The point defect Pt_Rh (site 2 of 2) in RhSi3As2 (space group No. 1) (1 in every 6 substituted) was studied in optB86b-vdW (remark: doubtful: it includes the strain energy of another functional's geometry), where its substitution energy equals 0.3 eV.
Within r²SCAN+SOC, Au substituting for Ru (next to 3 Pt and 9 Ru) in Ru5Pt (space group P-62m) (1 in 30) (remark: doubtful: it includes the strain energy of another functional's geometry) is found to have a substitution energy of 1.5 eV.
The point defect Zn_Pd in PdZrSi (space group No. 62) (1 in every 8 substituted) was studied in HSE06, where its substitution energy equals 1.8 eV.
The point defect Cd_Na in Na2CsAs (space group No. 59) (1 in every 16 substituted) was studied in BLYP (remark: doubtful: it includes the strain energy of another functional's geometry), where its substitution energy equals 0.6 eV.
S substituting for As (site 1 of 3) in SrPt4As6 (space group C2/c) (1 in 24) was studied in PBEsol, where its substitution energy equals 0.4 eV.
Within SOGGA, Cu substituting for Hg (site 1 of 3) in Ag4Hg3Sn2Se9 (space group P1) (1 in 6) (remark: doubtful: it includes the strain energy of another functional's geometry) is found to have a substitution energy of 0.2 eV.
Within SOGGA, the point defect Pt_Ru in Ru2LaBaGe2 (space group No. 99) (1 in every 8 substituted) (remark: doubtful: it includes the strain energy of another functional's geometry) is found to have a substitution energy of -0.8 eV.
Within r²SCAN+D3(BJ)-ATM, the point defect Ta_Au in L12 CuAu3 (1 in every 24 substituted) is found to have a substitution energy of 0.6 eV.
Within PBEsol, the point defect Hg_Zn in wurtzite ZnTe (space group No. 186) (1 in every 18 substituted) is found to have a substitution energy of 0.6 eV.
In substituting for Sn in SnGeSi4 (space group P-3m1) (1 in 6) was studied in HSE06, where its substitution energy equals 0.3 eV.
The point defect As_Sb in chalcopyrite ZnSiSb2 (1 in every 32 substituted) was studied in r2SCAN, where its substitution energy equals -0.3 eV.
Within HSE06, the point defect Zn_In in InZr4MgC2 (space group No. 187) (1 in every 4 substituted) is found to have a substitution energy of 1.0 eV.